Simulation summary

When ZrTi2O6 [Cm] is calculated with DFT-HSE06, the electronic permittivity is 4.90, the refractive index is 2.21, the birefringence is 0.096, the reflectance below the gap is 0.143 and the electronic polarisability is 14.0 Å³ per formula unit.
We ran r2SCAN and r2SCAN+rVV10 on AgHfRbTe$_{3}$ [P2$_{1}$/m, monoclinic] and found that its electronic permittivity is 8.47, its ionic permittivity is 7.91, its refractive index is 2.91, its birefringence is 0.994, its reflectance below the gap is 0.239 and its electronic polarisability is 32.5 Å³ per formula unit.
We ran DFT-HSE06 on EuB3O6 [C2/c] and found that its electronic permittivity is 3.10, its refractive index is 1.76, its birefringence is 0.088, its reflectance below the gap is 0.076 and its electronic polarisability is 9.85 Å³ per formula unit.
We ran DFT-r2SCAN on AlHO$_{4}$Sr$_{3}$ [I4/mcm, tetragonal] and found that its electronic permittivity is 3.46, its ionic permittivity is 12.8, its refractive index is 1.86, its birefringence is 0.007, its reflectance below the gap is 0.090 and its electronic polarisability is 13.6 Å³ per formula unit.
When NaPb2IO6 [P21/c] is calculated with DFT-HSE06, the electronic permittivity is 4.26, the refractive index is 2.06, the birefringence is 0.083, the reflectance below the gap is 0.121 and the electronic polarisability is 17.5 Å³ per formula unit.
We ran DFT-HSE06 on BeKO$_{4}$P [Pna2$_{1}$, orthorhombic] and found that its electronic permittivity is 2.36, its refractive index is 1.54, its birefringence is 0.006, its reflectance below the gap is 0.045 and its electronic polarisability is 6.51 Å³ per formula unit.
We ran DFT-r2SCAN on BaClNO$_{3}$ [Pnma, orthorhombic] and found that its electronic permittivity is 2.93, its ionic permittivity is 5.77, its refractive index is 1.71, its birefringence is 0.144, its reflectance below the gap is 0.069 and its electronic polarisability is 9.26 Å³ per formula unit.
When HISr [P4/nmm, tetragonal] is calculated with r2SCAN and r2SCAN+rVV10, the electronic permittivity is 4.04, the ionic permittivity is 4.06, the refractive index is 2.01, the birefringence is 0.000, the reflectance below the gap is 0.113 and the electronic polarisability is 9.33 Å³ per formula unit.
When YOF [P21/c] is calculated with DFT-r2SCAN, the electronic permittivity is 3.07, the ionic permittivity is 6.80, the refractive index is 1.75, the birefringence is 0.116, the reflectance below the gap is 0.075 and the electronic polarisability is 4.14 Å³ per formula unit. Measurements on YOF (orthorhombic) find a refractive index of 1.76 (at 589 nm).
We ran DFT-r2SCAN on AgF$_{6}$ScSr [P$\bar{3}$1c, trigonal] (remark: has imaginary modes) and found that its electronic permittivity is 2.26, its refractive index is 1.50, its birefringence is 0.049, its reflectance below the gap is 0.040, its electronic polarisability is 10.4 Å³ per formula unit and its highest polar longitudinal frequency is 550 cm-1.
When C$_{5}$H$_{4}$MnN$_{2}$O$_{5}$ [P2$_{1}$, monoclinic] is calculated with DFT-HSE06, the electronic permittivity is 2.80, the refractive index is 1.67, the birefringence is 0.282, the reflectance below the gap is 0.063 and the electronic polarisability is 15.4 Å³ per formula unit.
When P$_{2}$S$_{6}$Ti [R3, rhombohedral] is calculated with r2SCAN and r2SCAN+rVV10, the electronic permittivity is 7.48, the ionic permittivity is 4.59, the refractive index is 2.73, the birefringence is 0.639, the reflectance below the gap is 0.216 and the electronic polarisability is 32.4 Å³ per formula unit.
We ran PBEsol+U on IrNiO$_{6}$Sr$_{3}$ [R$\bar{3}$c, rhombohedral] and found that its electronic permittivity is 5.98, its ionic permittivity is 8.93, its refractive index is 2.45, its birefringence is 0.503, its reflectance below the gap is 0.176 and its electronic polarisability is 21.8 Å³ per formula unit.
We ran DFT-r2SCAN on CaNa$_{2}$O$_{12}$P$_{4}$ [P4/nbm, tetragonal] and found that its electronic permittivity is 2.50, its ionic permittivity is 4.42, its refractive index is 1.58, its birefringence is 0.045, its reflectance below the gap is 0.051 and its electronic polarisability is 18.3 Å³ per formula unit.
We ran DFT-r2SCAN on GaMgS$_{4}$Sc [Pnma, orthorhombic] and found that its electronic permittivity is 5.63, its ionic permittivity is 6.37, its refractive index is 2.37, its birefringence is 0.192, its reflectance below the gap is 0.166 and its electronic polarisability is 21.1 Å³ per formula unit.
We ran r2SCAN+rVV10 and HSE06 on NiO$_{2}$Rb$_{3}$ [P4$_{2}$/mnm, tetragonal] and found that its electronic permittivity is 3.19, its ionic permittivity is 9.33, its refractive index is 1.79, its birefringence is 0.032, its reflectance below the gap is 0.079 and its electronic polarisability is 14.1 Å³ per formula unit.
We ran DFT-HSE06 on Al2SiO5 [Pnnm] and found that its electronic permittivity is 2.62, its refractive index is 1.62, its birefringence is 0.012, its reflectance below the gap is 0.056 and its electronic polarisability is 7.17 Å³ per formula unit. In experiments on Al2SiO5 (Pnnm), the refractive index is 1.639 (andalusite) and the size of the birefringence is 0.01 (andalusite, single crystal, average value for the natural mineral).
When CdSe$_{2}$Zn [Pmn2$_{1}$, orthorhombic] is calculated with r2SCAN and r2SCAN+rVV10, the electronic permittivity is 6.39, the ionic permittivity is 3.17, the refractive index is 2.53, the birefringence is 0.026, the reflectance below the gap is 0.187 and the electronic polarisability is 15.5 Å³ per formula unit.
When CdCu$_{2}$S$_{4}$Si [Pmn2$_{1}$, orthorhombic] is calculated with DFT-HSE06, the electronic permittivity is 6.00, the refractive index is 2.45, the birefringence is 0.051, the reflectance below the gap is 0.177 and the electronic polarisability is 22.8 Å³ per formula unit.
When MnSiF6 [R-3] is calculated with DFT-HSE06, the electronic permittivity is 2.01, the refractive index is 1.42, the birefringence is 0.006, the reflectance below the gap is 0.030 and the electronic polarisability is 5.73 Å³ per formula unit.
When O$_{4}$S$_{3}$Y$_{4}$ [Amm2, orthorhombic] is calculated with DFT-r2SCAN, the electronic permittivity is 5.47, the ionic permittivity is 11.2, the refractive index is 2.34, the birefringence is 0.550, the reflectance below the gap is 0.161 and the electronic polarisability is 26.6 Å³ per formula unit.
We ran r2SCAN and PBEsol+U on Cr$_{3}$GaHfSe$_{8}$ [R3m, rhombohedral] and found that its electronic permittivity is 12.2, its ionic permittivity is 3.13, its refractive index is 3.49, its birefringence is 0.173, its reflectance below the gap is 0.308 and its electronic polarisability is 55.3 Å³ per formula unit.
When S [P3221] is calculated with DFT-HSE06, the electronic permittivity is 5.00, the refractive index is 2.24, the birefringence is 0.813, the reflectance below the gap is 0.146 and the electronic polarisability is 3.25 Å³ per formula unit. In the lab, S (orthorhombic, Fddd) shows a refractive index of 2.04 (at 589 nm) and a size of the birefringence of 0.282 (mean value).
When CuC$_{4}$ONH$_{7}$Cl [C2/m, monoclinic] is calculated with r2SCAN and r2SCAN+rVV10, the electronic permittivity is 2.79, the ionic permittivity is 0.60, the refractive index is 1.67, the birefringence is 0.151, the reflectance below the gap is 0.063 and the electronic polarisability is 13.4 Å³ per formula unit.
When BaCo2Sn2O7 [C2/m] is calculated with DFT-HSE06, the electronic permittivity is 4.19, the refractive index is 2.05, the birefringence is 0.019, the reflectance below the gap is 0.118 and the electronic polarisability is 18.4 Å³ per formula unit.
When double perovskite EuO$_{6}$SbSr$_{2}$ is calculated with DFT-HSE06, the electronic permittivity is 3.66, the refractive index is 1.91, the birefringence is 0.010, the reflectance below the gap is 0.098 and the electronic polarisability is 16.2 Å³ per formula unit.
When P$_{3}$ScZn$_{3}$ [P6$_{3}$/mmc, hexagonal] is calculated with DFT-r2SCAN (remark: has imaginary modes), the electronic permittivity is 13.8, the refractive index is 3.71, the birefringence is 0.016, the reflectance below the gap is 0.332, the electronic polarisability is 24.7 Å³ per formula unit and the highest polar longitudinal frequency is 398 cm-1.
We ran DFT-HSE06 on defect chalcopyrite Ga$_{2}$MnSe$_{4}$ and found that its electronic permittivity is 6.13, its refractive index is 2.48, its birefringence is 0.032, its reflectance below the gap is 0.180 and its electronic polarisability is 26.6 Å³ per formula unit.
When GeMnO$_{4}$ [Cmmm, orthorhombic] is calculated with r2SCAN+U and HSE06, the electronic permittivity is 5.85, the ionic permittivity is 10.5, the refractive index is 2.42, the birefringence is 0.366, the reflectance below the gap is 0.172 and the electronic polarisability is 8.23 Å³ per formula unit.
We ran DFT-HSE06 on xenotime-type AsLuO$_{4}$ and found that its electronic permittivity is 3.27, its refractive index is 1.81, its birefringence is 0.116, its reflectance below the gap is 0.083 and its electronic polarisability is 7.76 Å³ per formula unit.
When Bi$_{2}$HfO$_{6}$Sr [R3, rhombohedral] is calculated with DFT-HSE06, the electronic permittivity is 4.75, the refractive index is 2.18, the birefringence is 0.059, the reflectance below the gap is 0.138 and the electronic polarisability is 20.9 Å³ per formula unit.
We ran DFT-HSE06 on Ba$_{3}$CuNb$_{2}$O$_{9}$ [C2/m, monoclinic] and found that its electronic permittivity is 4.61, its refractive index is 2.15, its birefringence is 0.052, its reflectance below the gap is 0.133 and its electronic polarisability is 26.8 Å³ per formula unit.